Q: What does r²SCAN give for rhombohedral Sn₂Ge₂STe₃ (R3m, rhombohedral)?
A: The CBM effective mass is 0.26 m_0.

Task: estimate the r²SCAN result for cubic Tl₄As₃Bi (P4̄3m, cubic).
Answer: electronic density of states near the Fermi level (within about 0.2 eV) 0.101 states/eV per atom

Task: estimate the PET-OMAD-S (machine-learned potential) result for tetragonal tantalum molybdenum nitride (TaMoN) (P4/nmm, tetragonal).
Answer: bulk modulus 307 GPa

Q: What does GGA-PBEsol give for hexagonal strontium palladium arsenide (SrPdAs) (P6₃/mmc, hexagonal)?
A: The ρph(300 K) in the ab plane is 27.57 micro-ohm cm and the average distance an electron travels between collisions at 300 K is 4.018 nm.